Computed values

We ran HSE06 on Al on Zr's site next to interstitial H in monoclinic ZrO2 (P21/c) (charge +1, spin 1/2, about C1 symmetry, nucleus: O with 4 Zr at 2.15 to 2.33 Å, 2.54 Å from the atom with the most spin) (remark: a lower, rearranged state exists) and found that its p-projected spin magnetization within the atom's PAW sphere is 0.020 electrons.
When an iridium interstitial (Ir(i)) in m-hafnium dioxide (charge 0, spin 1/2, about C1 symmetry, nucleus: O with 1 Ir at 2.07 Å and 3 Hf at 2.15 to 2.20 Å, 2.07 Å from the atom with the most spin) is calculated with HSE06 (remark: this charge is never the stable one), the p-projected spin magnetization within the atom's PAW sphere is -0.002 electrons.
We ran HSE06 on the gallium-nitrogen pair (Ga(i)–N(O)) in β-gallia (#12) (charge +1, spin 1/2, on the O site with 3 Ga at a mean 1.87 Å, about Cs symmetry, nucleus: O with 4 Ga at 1.89 to 2.18 Å, 3.06 Å from the atom with the most spin) (remark: this charge is never the stable one) and found that its p-projected spin magnetization within the atom's PAW sphere is 0.041 electrons.
When Be on Al's site next to a vacancy of N in wurtzite AlN (P63mc) (charge +1, spin 1/2, about Cs symmetry, nucleus: N with 4 Al at 1.84 to 1.91 Å, 1.84 Å from the atom with the most spin, mean of 2 alike) is calculated with HSE06, the p-projected spin magnetization within the atom's PAW sphere is 0.019 electrons.
When the nitrogen-aluminum pair (N(O)–Al(Zr)) in HZO (HfZrO4) (#7) (polar orthorhombic phase, Hf and Zr in alternate (001) planes, charge -1, spin 1/2, on the O site with 1 Hf and 2 Zr at a mean 2.11 Å, about C1 symmetry, nucleus: O with 2 Hf at 2.12 to 2.27 Å and 2 Zr at 2.14 to 2.28 Å, 2.91 Å from the atom with the most spin) is calculated with HSE06, the p-projected spin magnetization within the atom's PAW sphere is 0.013 electrons.